Calculated properties

PET-MAD-S 1.6 (machine-learned potential) run on Ti₂AgGa in Fm3̄m (remark: doubtful: the cell is unstable against strain in DFT) finished: elastic stiffness coefficient c11 = 91.25 GPa, elastic stiffness coefficient c12 = 129.7 GPa, elastic stiffness coefficient c44 = 56.79 GPa
PET-MAD-S 1.6+D3(BJ) (machine-learned potential) run on Fr₃OBr in P6₃/mmc finished: elastic stiffness coefficient c11 = 19.98 GPa, elastic stiffness coefficient c12 = 7.49 GPa, elastic stiffness coefficient c13 = 0.44 GPa, elastic stiffness coefficient c33 = 31.03 GPa, elastic stiffness coefficient c44 = 0.02 GPa, ω_max(Γ) of the simulation cell = 332.1 1/cm
SevenNet-0 (machine-learned potential) run on WNi₃In₂ in P4/mmm (remark: doubtful: it relaxed to a cell whose proportions differ from the given one's by over 8%) finished: elastic stiffness coefficient c11 = 155.8 GPa, elastic stiffness coefficient c12 = 169.4 GPa, elastic stiffness coefficient c13 = 125.4 GPa, elastic stiffness coefficient c33 = 180.8 GPa, elastic stiffness coefficient c44 = 36.86 GPa
MACE-MPA-0 (machine-learned potential) run on PtGeSi in F4̄3m (remark: doubtful: the cell is unstable against strain in DFT) finished: elastic stiffness coefficient c11 = 90.18 GPa, elastic stiffness coefficient c12 = 106.3 GPa, elastic stiffness coefficient c44 = -61.01 GPa
PET-OMat-S (machine-learned potential) run on Sc4Ta4Sn3Ge in I4mm (remark: doubtful: the cell is unstable against strain in DFT) finished: elastic stiffness coefficient c11 = 223.8 GPa, elastic stiffness coefficient c12 = 17.65 GPa, elastic stiffness coefficient c13 = 62.16 GPa, elastic stiffness coefficient c33 = 198.6 GPa, elastic stiffness coefficient c44 = 42.36 GPa
PET-OMAD-S (machine-learned potential) run on SnPtGe in F-43m finished: elastic stiffness coefficient c11 = 123.1 GPa, elastic stiffness coefficient c12 = 89.99 GPa, elastic stiffness coefficient c44 = -4.67 GPa
LDA run on Cs₂Na₂HgSb₂ in R3̄m finished: elastic stiffness coefficient c11 = 24.56 GPa, elastic stiffness coefficient c12 = 10.76 GPa, elastic stiffness coefficient c13 = 13.17 GPa, elastic stiffness coefficient c33 = 43.94 GPa, elastic stiffness coefficient c44 = -3.49 GPa
PET-OMat-S (machine-learned potential) run on Ga₃Ge in Fm3̄m finished: elastic stiffness coefficient c11 = 50.84 GPa, elastic stiffness coefficient c12 = 51.26 GPa, elastic stiffness coefficient c44 = 4.27 GPa
MACE-MPA-0 (machine-learned potential) run on TaBiO5 in P4/n (remark: doubtful: the cell is unstable against strain in DFT) finished: elastic stiffness coefficient c11 = -29.42 GPa, elastic stiffness coefficient c12 = 82.03 GPa, elastic stiffness coefficient c13 = 38.32 GPa, elastic stiffness coefficient c33 = 164.1 GPa, elastic stiffness coefficient c44 = -79.74 GPa
SevenNet-l3i5 (machine-learned potential) run on CuAuTe2 in P3m1 finished: elastic stiffness coefficient c11 = 46.85 GPa, elastic stiffness coefficient c12 = 52.75 GPa, elastic stiffness coefficient c13 = 54.02 GPa, elastic stiffness coefficient c33 = 74.02 GPa, elastic stiffness coefficient c44 = 3.22 GPa
PET-MAD-S 1.6 (machine-learned potential) run on Na2AsF5 in I4mm finished: elastic stiffness coefficient c11 = 66.11 GPa, elastic stiffness coefficient c12 = 16.29 GPa, elastic stiffness coefficient c13 = 16.40 GPa, elastic stiffness coefficient c33 = 49.11 GPa, elastic stiffness coefficient c44 = -30.25 GPa
SevenNet-0 (machine-learned potential) run on PdAuSn in I4mm finished: elastic stiffness coefficient c11 = 114.3 GPa, elastic stiffness coefficient c12 = 100.5 GPa, elastic stiffness coefficient c13 = 102.3 GPa, elastic stiffness coefficient c33 = 188.9 GPa, elastic stiffness coefficient c44 = 0.28 GPa
r2SCAN run on VRh in Pm3̄m (remark: doubtful: the cell is unstable against strain in DFT) finished: elastic stiffness coefficient c11 = 191.5 GPa, elastic stiffness coefficient c12 = 224.7 GPa, elastic stiffness coefficient c44 = 97.86 GPa
PBEsol run on CaCd₂ZnTe₄ in R3m (remark: doubtful: the cell is unstable against strain in DFT) finished: elastic stiffness coefficient c11 = 49.17 GPa, elastic stiffness coefficient c12 = 30.86 GPa, elastic stiffness coefficient c13 = 26.71 GPa, elastic stiffness coefficient c33 = 71.52 GPa, elastic stiffness coefficient c44 = -18.91 GPa
MACE-MPA-0+D3(BJ) (machine-learned potential) run on LuTaO₄ in I4₁/a (remark: doubtful: the cell is unstable against strain in DFT) finished: elastic stiffness coefficient c11 = 278.8 GPa, elastic stiffness coefficient c12 = 134.3 GPa, elastic stiffness coefficient c13 = 61.89 GPa, elastic stiffness coefficient c33 = 232.0 GPa, elastic stiffness coefficient c44 = 19.20 GPa
HSE06 run on Re₃Sn in Pm3̄n (remark: doubtful: the cell is unstable against strain in DFT) finished: elastic stiffness coefficient c11 = 481.6 GPa, elastic stiffness coefficient c12 = 206.0 GPa, elastic stiffness coefficient c44 = -51.79 GPa
N12 run on AgRbK2OI2 in I4mm finished: elastic stiffness coefficient c11 = 15.32 GPa, elastic stiffness coefficient c12 = 2.79 GPa, elastic stiffness coefficient c13 = 5.92 GPa, elastic stiffness coefficient c33 = 25.81 GPa, elastic stiffness coefficient c44 = -4.06 GPa
LDA run on NbRhAg2 in P4/mmm (remark: doubtful: the cell is unstable against strain in DFT) finished: elastic stiffness coefficient c11 = 246.3 GPa, elastic stiffness coefficient c12 = 262.2 GPa, elastic stiffness coefficient c13 = 131.1 GPa, elastic stiffness coefficient c33 = 223.0 GPa, elastic stiffness coefficient c44 = 26.31 GPa
PBEsol run on HgPbS₂ in P4̄m2 (remark: doubtful: the cell is unstable against strain in DFT) finished: elastic stiffness coefficient c11 = 60.64 GPa, elastic stiffness coefficient c12 = 35.06 GPa, elastic stiffness coefficient c13 = 44.95 GPa, elastic stiffness coefficient c33 = 58.03 GPa, elastic stiffness coefficient c44 = -36.44 GPa
PBEsol+D3 run on Sr2HgP2 in I4/mmm finished: elastic stiffness coefficient c11 = 75.17 GPa, elastic stiffness coefficient c12 = 30.61 GPa, elastic stiffness coefficient c13 = 5.85 GPa, elastic stiffness coefficient c33 = 98.35 GPa, elastic stiffness coefficient c44 = -3.00 GPa
GFN1-xTB (tight binding) run on Ge₃C in P3̄m1 finished: elastic stiffness coefficient c11 = 78.69 GPa, elastic stiffness coefficient c12 = 42.39 GPa, elastic stiffness coefficient c13 = 30.24 GPa, elastic stiffness coefficient c33 = 162.5 GPa, elastic stiffness coefficient c44 = 16.72 GPa
PET-OMat-S (machine-learned potential) run on Pt₂Fe₇ in P3̄1m (remark: doubtful: the cell is unstable against strain in DFT) finished: elastic stiffness coefficient c11 = 182.9 GPa, elastic stiffness coefficient c12 = 136.0 GPa, elastic stiffness coefficient c13 = 142.7 GPa, elastic stiffness coefficient c33 = 204.7 GPa, elastic stiffness coefficient c44 = -456.9 GPa
PET-OMAD-S (machine-learned potential) run on TiGe₃ in I4/mmm (remark: doubtful: the cell is unstable against strain in DFT) finished: elastic stiffness coefficient c11 = 145.8 GPa, elastic stiffness coefficient c12 = 119.0 GPa, elastic stiffness coefficient c13 = 51.40 GPa, elastic stiffness coefficient c33 = 133.7 GPa, elastic stiffness coefficient c44 = -3.44 GPa
PET-OMAD-S (machine-learned potential) run on hcp K finished: elastic stiffness coefficient c11 = 4.06 GPa, elastic stiffness coefficient c12 = 3.67 GPa, elastic stiffness coefficient c13 = 1.54 GPa, elastic stiffness coefficient c33 = 6.51 GPa, elastic stiffness coefficient c44 = 1.04 GPa